Formula, Space group, System, Theory, Remark, Result
IrCu, C2/m, "(100) surface, 17.1 Å film", MS-B86bl, doubtful: it includes the strain energy of another functional's geometry, surface energy γ 1.93 J m-2
VIr5, "Cmmm, no. 65", -, DFT (PBEsol), -, formation enthalpy -0.32 eV per atom
6H-SiC, P63mc, "Cd substituting for Si (site 3 of 3), 1 in 24", SCAN+rVV10, "doubtful: the moment doesn't fit the electron count, so bands are partly filled on this k-mesh", net μ_spin per cell 0.876 μ_B; maximum site-projected spin moment 0.137 μ_B
Co4InO8, F-43m, "(001) surface, 8.1 Å film", DFT (r2SCAN), -, surface energy γ 0.87 J m-2
HfZr2CN2, "I4/mmm, no. 139", "O substitutional on C (OC), 1 in 5", rev-vdW-DF2, -, D(E) averaged from about 0.4 eV below to about 0.4 eV above E_F 0.307 states/eV per atom
MgCo3Al2(110) surface, "P4/mmm, no. 123", 4.0 Å film, hybrid DFT (HSE06), -, D(E) averaged from about 0.2 eV below to about 0.2 eV above E_F 0.151 states/eV per atom; spin polarization P close to the Fermi level 73.75 %; maximum site-projected spin moment 1.838 μ_B
RuCu3Al6, "P3m1, no. 156", "neutral missing Al atom (VAl) (site 3 of 6), 30-atom cell", DFT (PBEsol), -, D(E) averaged from about 0.4 eV below to about 0.4 eV above E_F 0.302 states/eV per atom
HfTiCu3, "P4/nmm, no. 129", -, DFT (r2SCAN), -, formation enthalpy -0.13 eV per atom
Hf5Ru4Zn, P4/mmm, "neutral Hf vacancy (site 1 of 3), 40-atom cell", DFT (r2SCAN), -, mean outward relaxation of the nearest neighbours around the defect 0.030 Å; maximum displacement of a host atom from its unrelaxed position 0.188 Å
Nb2Co7, -, "(001) thin film, about 12 Å thick", HSE12s, -, calculated VBM–CBM gap 0.00 eV
SrPt2GaAl(100) surface, "I-4m2, no. 119", 10.5 Å film, DFT (PBEsol), -, D(E) averaged from about 0.2 eV below to about 0.2 eV above E_F 0.473 states/eV per atom
RuRh2Pd(10-10) surface, "R-3m, no. 166", 7.7 Å film, DFT (PBEsol), -, D(E) averaged from about 0.2 eV below to about 0.2 eV above E_F 1.417 states/eV per atom